Computed values

Crystal  Symmetry  Case  experimental value  Theory  Remark  Result
ZnTe  -  P on the Zn site (PZn)  ZnTe (F-43m): defect level above the valence band = 0.0635 eV (for P, acceptor)  DD-RSH-CAM  spin-orbit coupling matters here, and is left out  transition level above valence band (+1/0) 1.33 eV; transition level below conduction band (+1/0) 1.48 eV; transition level above valence band (0/-1) 1.78 eV; transition level below conduction band (0/-1) 1.02 eV
beta1-Cu₃Al  Fm3̄m  r2SCAN-optimized geometry  -  HSE06 + Boltzmann transport with a constant mean free path  the same calculation in r2SCAN missed its lab check; the lattice has imaginary phonons at 295 K in one or more functionals  ordinary weak-field Hall coefficient at 295 K (negative if electron-like) 0.481 ×10⁻¹⁰ m³/C
the gas-phase dissociation TiHF2⁺ → TiHF⁺ + F  -  -  -  ωB97M-V//ωB97X-D3(BJ)  not checked against measurements  dissociation energy at 0 K 4.89 eV
NH₂/NH-terminated β-Si₃N₄(0001) (6.0 NH₂ nm⁻², 6.0 NH nm⁻²)  -  band of the scissor of NH2 bonded to Si (6 modes per cell) at the reacting site after the step N-H* + MoCl5 → N-MoCl4* + HCl, 1.5 nm² surface cell  -  rev-vdW-DF2  such values missed their lab check in r2SCAN+rVV10; the product may have lower forms  harmonic wavenumber (intensity-weighted mean) 1504 cm-1